Simulation summary

double perovskite Cs2NaLuBr6 was studied in GGA-PBEsol, where its Voigt-Reuss-Hill Poisson ratio ν_VRH equals 0.272, its longitudinal wave velocity of the polycrystalline aggregate equals 2.621 km s⁻¹, its transverse elastic wave velocity in the polycrystal equals 1.466 km s⁻¹ and its elastic-constant Debye temperature T_D equals 149.1 K. WIr7 in Fm-3m was studied in HSEsol, where its Voigt-Reuss-Hill Poisson ratio ν_VRH equals 0.224, its longitudinal wave velocity of the polycrystalline aggregate equals 5.908 km s⁻¹, its transverse elastic wave velocity in the polycrystal equals 3.523 km s⁻¹ and its elastic-constant Debye temperature T_D equals 482.9 K. Within HSE06, Cs2KCoH6 in Fm-3m is found to have a Voigt-Reuss-Hill Poisson ratio ν_VRH of 0.257, a longitudinal wave velocity of the polycrystalline aggregate of 3.319 km s⁻¹, a transverse elastic wave velocity in the polycrystal of 1.897 km s⁻¹ and an elastic-constant Debye temperature T_D of 247.1 K. Within GGA-PBEsol, NaRa2O6Cl in Fm-3m is found to have a Voigt-Reuss-Hill Poisson ratio ν_VRH of 0.284, a longitudinal wave velocity of the polycrystalline aggregate of 4.503 km s⁻¹, a transverse elastic wave velocity in the polycrystal of 2.472 km s⁻¹ and an elastic-constant Debye temperature T_D of 343.5 K. Within GGA-PBEsol, Y2PtAl in Amm2 is found to have a Voigt-Reuss-Hill Poisson ratio ν_VRH of 0.376, a longitudinal wave velocity of the polycrystalline aggregate of 3.966 km s⁻¹, a transverse elastic wave velocity in the polycrystal of 1.770 km s⁻¹ and an elastic-constant Debye temperature T_D of 209.3 K. Within GGA-PBEsol, Sr2CuGe in Amm2 is found to have a Voigt-Reuss-Hill Poisson ratio ν_VRH of 0.274, a longitudinal wave velocity of the polycrystalline aggregate of 3.647 km s⁻¹, a transverse elastic wave velocity in the polycrystal of 2.034 km s⁻¹ and an elastic-constant Debye temperature T_D of 222.8 K. Within SOGGA, Nb2H in C222 is found to have a Voigt-Reuss-Hill Poisson ratio ν_VRH of 0.400, a longitudinal wave velocity of the polycrystalline aggregate of 5.487 km s⁻¹, a transverse elastic wave velocity in the polycrystal of 2.243 km s⁻¹ and an elastic-constant Debye temperature T_D of 324.9 K. TiTaCr4 in F-43m was studied in GGA-PBEsol, where its Voigt-Reuss-Hill Poisson ratio ν_VRH equals 0.332, its longitudinal wave velocity of the polycrystalline aggregate equals 6.262 km s⁻¹, its transverse elastic wave velocity in the polycrystal equals 3.141 km s⁻¹ and its elastic-constant Debye temperature T_D equals 443.8 K. LiMgHgSb in F-43m was studied in GGA-PBEsol, where its Voigt-Reuss-Hill Poisson ratio ν_VRH equals 0.262, its longitudinal wave velocity of the polycrystalline aggregate equals 3.395 km s⁻¹, its transverse elastic wave velocity in the polycrystal equals 1.929 km s⁻¹ and its elastic-constant Debye temperature T_D equals 230.6 K. Within GGA-PBEsol, Hf5VPd4 in Cmmm is found to have a Voigt-Reuss-Hill Poisson ratio ν_VRH of 0.322, a longitudinal wave velocity of the polycrystalline aggregate of 4.104 km s⁻¹, a transverse elastic wave velocity in the polycrystal of 2.104 km s⁻¹ and an elastic-constant Debye temperature T_D of 268.9 K. HfNbRuCu in Pmmm was studied in GGA-PBEsol, where its Voigt-Reuss-Hill Poisson ratio ν_VRH equals 0.379, its longitudinal wave velocity of the polycrystalline aggregate equals 4.812 km s⁻¹, its transverse elastic wave velocity in the polycrystal equals 2.123 km s⁻¹ and its elastic-constant Debye temperature T_D equals 284.3 K. Cs2PtH6 in Fm-3m was studied in GGA-PBEsol, where its Voigt-Reuss-Hill Poisson ratio ν_VRH equals 0.328, its longitudinal wave velocity of the polycrystalline aggregate equals 2.208 km s⁻¹, its transverse elastic wave velocity in the polycrystal equals 1.117 km s⁻¹ and its elastic-constant Debye temperature T_D equals 139.1 K.